Computed values

Compound & Symmetry & Case & Method & Remark & Energy of formation [eV] \\
\hline
lautite (CuAsS) & Pnma & neutral Cu interstitial, 24-atom cell, from the pure elements & r2SCAN+D3(BJ) & doubtful: it includes the strain energy of another functional's geometry & 1.8 \\
WB4 (tungsten tetraboride) & Immm, no. 71 & neutral interstitial H atom, 40-atom supercell, W-rich conditions & r2SCAN & - & 1.6 \\
Li2S & Immm & neutral S interstitial, under +3.6% of biaxial strain in the (110) plane, 24-atom cell, Li-rich & PBEsol & doubtful: it includes the strain energy of another functional's geometry & 5.2 \\
GaIn5P6 & P-4m2, no. 115 & neutral missing P atom (site 1 of 3), relative to the pure elements, supercell of 24 atoms & LDA & doubtful: it includes the strain energy of another functional's geometry & 2.8 \\
Ga5In2As7 & P1, no. 1 & neutral antisite As on the Ga sublattice (site 3 of 5), relative to the pure elements, supercell of 28 atoms & PBE & - & 1.7 \\
NiLuP & F-43m, no. 216 & neutral missing P atom, relative to the pure elements, supercell of 24 atoms & AM05 & doubtful: it includes the strain energy of another functional's geometry & 4.9 \\
SnGe4STe4 & P1, no. 1 & neutral interstitial H atom, relative to the pure elements, supercell of 30 atoms & LDA & doubtful: it includes the strain energy of another functional's geometry & 0.8 \\
calcite-type FeBO3 & R-3c & neutral B vacancy, 40-atom cell, from the pure elements & PBE & doubtful & 6.5 \\
rock-salt AlAs & Fm-3m & neutral As-on-Al antisite, 54-atom cell, Al-rich & LAK & doubtful: it includes the strain energy of another functional's geometry & 1.2 \\
delafossite copper indium oxide & - & neutral missing In atom, relative to the pure elements, supercell of 28 atoms & AM05 & doubtful: it includes the strain energy of another functional's geometry & 5.3 \\
matlockite (PbFCl) & P4/nmm, no. 129 & neutral missing Pb atom, relative to the pure elements, supercell of 24 atoms & PBE & doubtful & 5.3 \\
Mg3ZnS4 & Pm-3m & neutral Zn interstitial, 32-atom cell, from the pure elements & r2SCAN & doubtful: it includes the strain energy of another functional's geometry & 2.1 \\
ScB7N8 & Cm, no. 8 & neutral missing N atom (site 7 of 8), relative to the pure elements, supercell of 48 atoms & r2SCAN & doubtful: it includes the strain energy of another functional's geometry & 8.4 \\
cuprite dicopper oxide & - & neutral missing O atom, 24-atom supercell, Cu-rich conditions & PET-OMat-S (machine-learned potential) & - & 0.9 \\
GaSc2N3 & P-3m1, no. 164 & neutral missing N atom (next to 6 Sc), -0.5% equibiaxial strain in (0001) ∥ cubic {111}, supercell size: 24 atoms, pure elemental reservoirs & MACE-MPA-0+D3(BJ) (machine-learned potential) & - & 4.3 \\
β-trisilicon tetranitride & - & neutral missing N atom (site 1 of 2), 28-atom supercell, N-rich conditions & PET-OMat-S+D3(BJ) (machine-learned potential) & - & 5.2 \\
Mg2GeSiO6 & R3, no. 146 & neutral missing Ge atom, relative to the pure elements, supercell of 40 atoms & SevenNet-0 (machine-learned potential) & - & 10.0 \\
SnGeSi & P3m1, no. 156 & neutral missing Ge atom (next to 4 Sn), relative to the pure elements, supercell of 24 atoms & PBEsol & - & 1.3 \\
Al2Ga2ZnPt & R3m, no. 160 & neutral antisite Pt on the Ga sublattice (4-fold site), relative to the pure elements, supercell of 24 atoms & MACE-MPA-0 (machine-learned potential) & - & -0.6 \\
Cd2Na5As3 & I4/mmm, no. 139 & neutral Na interstitial, relative to the pure elements, supercell of 30 atoms & LAK & doubtful: it includes the strain energy of another functional's geometry & 1.0 \\
Heusler GaPd2Li & Fm-3m, no. 225 & neutral missing Ga atom, relative to the pure elements, supercell of 32 atoms & PBEsol & - & 2.4 \\
Ta5Zr2C7 & C2/m, no. 12 & neutral missing C atom (site 2 of 4), relative to the pure elements, supercell of 28 atoms & PET-OMat-S (machine-learned potential) & - & 0.6 \\
TiSi (titanium monosilicide) & Cmmm, no. 65 & neutral antisite Si on the Ti sublattice, 32-atom supercell, Ti-rich conditions & PBEsol & - & 2.5 \\
ordered Ta1.5Nb0.5O5 & Amm2, no. 38 & neutral missing Ta atom (site 3 of 3), relative to the pure elements, supercell of 28 atoms & SevenNet-l3i5 (machine-learned potential) & - & 17.9 \\
CsLiSO4 & P63 & neutral O interstitial, 28-atom cell, from the pure elements & SevenNet-0 (machine-learned potential) & - & 2.0 \\
IrO2 (iridium dioxide) & P4_2/mnm, no. 136 & neutral O interstitial, 24-atom supercell, Ir-rich conditions & PW91 & doubtful: it includes the strain energy of another functional's geometry & 5.0 \\
MgNiO2 & R-3m & neutral O interstitial, 28-atom cell, from the pure elements & PBEsol & - & 2.1 \\
NiSi3P4 & I-42m, no. 121 & neutral interstitial Li atom, relative to the pure elements, supercell of 32 atoms & PBE & doubtful: it includes the strain energy of another functional's geometry & 0.8 \\
vacancy-ordered double perovskite Cs2SnCl6 & Fm-3m & neutral Cl vacancy, 36-atom cell, from the pure elements & PBEsol & - & 2.2 \\
Zr5HfN6 & P2/m, no. 10 & neutral missing N atom (site 4 of 4), relative to the pure elements, supercell of 24 atoms & MACE-MPA-0 (machine-learned potential) & - & 3.0 \\
HgCd2SeTe2 & P3m1, no. 156 & neutral missing Te atom (next to 3 Cd and 1 Hg), relative to the pure elements, supercell of 24 atoms & MACE-MPA-0 (machine-learned potential) & - & 1.4 \\
BaSrTi2O6 & P4mm & neutral Ti vacancy (5-fold site), 30-atom cell, from the pure elements & PET-OMat-S (machine-learned potential) & - & 14.0 \\